Calculated properties

According to DFT-PBEsol, the (110) surface of Mg2CdZnO4 in P4mm (11.0 Å film) has a mean distance to the nearest neighbour of 2.097 Å, a distance between the film's outermost nuclei of 9.305 Å and a shortest distance between two atoms of 2.006 Å.
At the DFT-PBEsol level, the TiCrO4(100) surface in Cmmm (film 12.7 angstroms in thickness) shows a surface energy of 0.72 J/m².
At the DFT (r2SCAN) level, chromium replacing manganese in L12 MnPt3 (on 1 of 8 sublattice sites) shows a density of states within about 0.4 eV of the Fermi level of 0.758 states/eV per atom, a spin polarisation near the Fermi level of 21.84 %, a net spin moment of the cell of 35.53 μB and a largest spin moment on one atom of 4.117 μB.
At the r²SCAN+rVV10 level, a two-dimensional crystal of PbSn3O4 in Pmm2 (number of layers: 2) (remark: doubtful) shows an ionization energy of 5.28 eV.
At the DFT-PBEsol level, the PdNiSi2(010) surface in Pmn21 (film 10.7 angstroms in thickness) shows a work function of 4.79 eV.
According to PET-OMat-S (machine-learned potential), the Pd2GeSi(100) surface in Pmn21 (film 3.5 angstroms in thickness) has a surface energy of 0.98 J/m².
According to DFT (LDA), TiWO4 in Pc has a density of states within about 0.4 eV of the Fermi level of 0.495 states/eV per atom.
At the DFT-PBE level, Si2GeSn in P3m1 shows a lattice constant a of 4.093 Å and a lattice constant c of 6.820 Å.
At the HSE06@PBE level, the K2NaCl3(110) surface in I4/mmm (film 12.4 angstroms in thickness) shows an ionization energy of 7.28 eV.
According to AM05, a (110) surface slab of GeNiSi (ca. 8 Å thick, outermost silicon exchanged for titanium) has a density of states within about 0.2 eV of the Fermi level of 0.532 states/eV per atom.
According to DFT-PBEsol, a two-dimensional crystal of TiTe2 has a density of states within about 0.4 eV of the Fermi level of 0.505 states/eV per atom.
According to RPBE, the (11-20) surface of InBP2 in R3m (3.7 Å film) has a calculated band gap of 1.22 eV.